First-principles data

According to r2SCAN+rVV10, the reaction Si-O + H2O → Si-OH + H-O of one molecule with one Si-O bond in Si4O5N2 in non-crystalline form (attack at the Si of one SiO4 unit, 1.62 Å bond taken as typical, leaving O shared by 2 Si with a bridging angle of 128°) (remark: this method missed its lab check on reaction energies; a learned potential made the glass; other bonds change too) has a change in Gibbs free energy on reaction at 1 bar per gaseous species and 25 °C of 1.07 eV, a change in Gibbs free energy on reaction at 1 bar per gaseous species and 400 °C of 1.70 eV and a change in Gibbs free energy on reaction at 1 bar per gaseous species and 900 °C of 2.50 eV.